{"formula": "YCuZrS₄", "sg": "Imma, orthorhombic", "xc": "HSE06", "calculated band gap [eV]": 0.81}
{"formula": "Ag₂AuSb", "sg": "P4/mmm, tetragonal", "xc": "HSE06", "calculated band gap [eV]": 0.00}
{"formula": "Rb₂LiNbCl₆", "sg": "C2/m, monoclinic", "xc": "r²SCAN+rVV10", "field gradient Vzz (Li) [×10²¹ V/m²]": 0.017, "field gradient's asymmetry (Li)": 0.89, "quadrupole coupling size (Li) [MHz]": 0.017, "highest NQR line (Li) [MHz]": 0.009}
{"formula": "Ni₃In₇", "sg": "Im-3m, cubic", "xc": "r²SCAN", "bulk modulus [GPa]": 88}
{"formula": "AgMg₂AlS₄", "sg": "I-42m, tetragonal", "xc": "r²SCAN", "elastic constant (C11) [GPa]": 83.1, "elastic constant (C12) [GPa]": 55.8, "elastic constant (C13) [GPa]": 55.9, "elastic constant (C33) [GPa]": 76.1, "elastic constant (C44) [GPa]": 30.2, "elastic constant (C66) [GPa]": 31.4}
{"formula": "Ba₄Ir₃Ag", "sg": "Pm, monoclinic", "xc": "r²SCAN", "interband ε2 (0.5 eV)": 27, "interband ε2 (0.75 eV)": 30, "interband ε2 (1 eV)": 25, "interband ε2 (1.25 eV)": 17, "interband ε2 (1.5 eV)": 16, "interband ε2 (2 eV)": 15}
{"formula": "MgAgAu2Zn2", "sg": "P-3m1", "xc": "r²SCAN", "mean Bader charge (Mg) [e]": 1.63, "mean Bader charge (Ag) [e]": -0.20, "mean Bader charge (Au) [e]": -1.10, "mean Bader charge (Zn) [e]": 0.39}
{"formula": "MnGaIrO₆", "sg": "C2/c, monoclinic", "xc": "r²SCAN+U shifted to the HSE06 gap", "refractive index at 589 nm (at 30° from c)": 2.61, "refractive index at 589 nm (along b)": 3.56, "refractive index at 589 nm (at 34° from a)": 3.09}
{"formula": "PdPtCu₂", "sg": "P4/mmm, tetragonal", "xc": "r²SCAN", "resistivity times mean free path along worst axis [×10⁻¹⁶ Ω m²]": 10.6}
{"formula": "WMo3", "sg": "Pm-3n", "xc": "r²SCAN", "mean Bader charge (W) [e]": -0.41, "mean Bader charge (Mo) [e]": 0.14}
{"formula": "MgCoMnO4", "sg": "P2/m", "xc": "r²SCAN+U", "electron mass (along b) [m_e]": 1.1, "electron mass (at 5° from a) [m_e]": 12}
{"formula": "Zr₂Au₃Al₄", "sg": "Cmce, orthorhombic", "xc": "r²SCAN", "colour CIELAB (L*)": 75, "colour CIELAB (a*)": 0.00, "colour CIELAB (b*)": 1, "colour CIELAB (C*)": 1}